Simulation summary

amorphous-phase InGaZnO4, O atom (bonded to 2 Ga and 1 Zn; 3.56 Å from the defect) at an O vacancy holding one H (charge +1; as H on metal; the missing O was bonded to 2 Ga and 1 Zn; nearest metals Zn at 2.2 Å, Ga at 2.2 Å, Ga at 2.4 Å, Zn at 2.8 Å and Ga at 3.2 Å) | LAK on r2SCAN geometries (remark: such values missed their lab check; a learned potential made the glass) | ¹⁷O QCC (C_Q): 4.69 MHz